Calculated properties

We ran (RPA+rSE)@PBEsol//r²SCAN+rVV10 on the reaction 1/2 Br2(g) → Br(surface) on InP (110) surface, bare before adsorption, with 4.1 × 10¹⁴ Br atoms/cm² adsorbed (1.47 nm² surface cell) (remark: r2SCAN+rVV10 missed its lab check on metals; a rebuilt layer, which a real surface needn't reach) and found that its mean energy of reaction for building up this coverage from zero is -1.74 eV.
We ran DFT-HSE06 on Ti on C's site in C (Fd-3m) (charge +1, spin 1/2, about C1 symmetry, nucleus: C with 4 C at 1.48 to 1.57 Å, 2.68 Å from the atom with the most spin) and found that its carbon-13 contact hyperfine coupling is 8.13 MHz, its anisotropic ¹³C HFC A_aniso (A∥ = A_iso + 2A_aniso) is 0.67 MHz, its net spin within the atom's Voronoi cell is 0.004 electrons, its l = 0 projected spin population in the atom's PAW sphere is 0.001 electrons and its p-projected spin magnetization within the atom's PAW sphere is 0.002 electrons.
We ran harmonic transition-state theory on rev-vdW-DF2 on the reaction HMe-amd* → Me-amd* + H* on Al-terminated NiAl(100) (HMe-amd: N,N'-dimethylacetamidine, Me-amd: N,N'-dimethylacetamidinate) (remark: this method missed its lab check on barriers) and found that its log₁₀ of the forward rate constant kf (s⁻¹) at 200 °C is 4.4, its log₁₀ of the forward rate constant kf (s⁻¹) at 300 °C is 6.0, its log₁₀ of the forward rate constant kf (s⁻¹) at 400 °C is 7.2, its 300 °C reverse rate constant per site at unit coverages, log10(k/s⁻¹) is 1.6 and its log10 of the reaction probability per gas-surface collision at 300 °C is 0.0.
We ran DFT-r2SCAN on O_N near the pseudomorphic Al₀.₂₅Ga₀.₇₅N/GaN(0001) heterointerface (4.2 Å deep in GaN, interface 1, Ga-face (0001) GaN/Al₀.₂₅Ga₀.₇₅N) (remark: one site in one model; shallow levels aren't counted) and found that its sole stable charge state within the GaN band gap is 1 e.